Computed values

DFT-PBE predicts that NiPd₂RuSi₄ (Pm) (uniaxial strain ε = -2.4% along [100]) has a density of states within about 0.2 eV of the Fermi energy of 0.313 states/eV per atom, a strain-induced change in total energy of 4.298 meV/atom and a uniaxial tensile stress (negative in compression) of -4.540 GPa. DFT (LDA) predicts that TiS₂ (P3̄m1) (biaxial ε∥ = +1.5%, (0001) plane) (remark: doubtful) has a density of states within about 0.2 eV of the Fermi energy of 0.191 states/eV per atom. MS2 gives Ga₂NP (P3m1) a density of states within about 0.2 eV of the Fermi energy of 0.069 states/eV per atom. PW91 gives Ba₃N (P6₃/mcm) (uniaxial strain ε = -0.5% along [0001]) a density of states within about 0.2 eV of the Fermi energy of 0.772 states/eV per atom. DFT-PBEsol predicts that MoSnO₄F₂ (Pmmm) has a density of states within about 0.2 eV of the Fermi energy of 0.229 states/eV per atom. WC gives Sn₂Ni₃La (P6/mmm) a density of states within about 0.2 eV of the Fermi energy of 1.029 states/eV per atom. DFT-PBEsol gives AlMo₄Mg (C2/m) (biaxial ε∥ = -1.2%, (001) plane) a density of states within about 0.2 eV of the Fermi energy of 0.773 states/eV per atom, a strain-induced change in total energy of 3.837 meV/atom and an average in-plane stress (tensile positive) of -3.008 GPa. DFT-r2SCAN gives MoNb (Pm3̄m) a density of states within about 0.2 eV of the Fermi energy of 0.567 states/eV per atom and an average electron speed at the Fermi level of 8.563 10⁵ m/s. DFT-PBEsol predicts that Mo₂TaSc (P2/m) (biaxial ε∥ = +2%, (001) plane) has a density of states within about 0.2 eV of the Fermi energy of 1.038 states/eV per atom and an average electron speed at the Fermi level of 3.892 10⁵ m/s. DFT (LDA) predicts that Ni₃CoSi₄ (R3) (+4.5% [0001]/[112̄0] shear strain) has a density of states within about 0.2 eV of the Fermi energy of 0.272 states/eV per atom, a strain-induced change in total energy of 5.614 meV/atom and a shear stress component of 3.608 GPa. DFT (LDA) predicts that SnGeSe₄ (P3̄m1) (biaxial ε∥ = +1%, (0001) plane) has a density of states within about 0.2 eV of the Fermi energy of 0.170 states/eV per atom. PW91 gives TiSi (Cmmm) (+3.38% shear strain between [010] and [001]) a density of states within about 0.2 eV of the Fermi energy of 0.576 states/eV per atom, an average electron speed at the Fermi level of 4.164 10⁵ m/s, a strain-induced change in total energy of -0.465 meV/atom and a shear stress component of -0.141 GPa.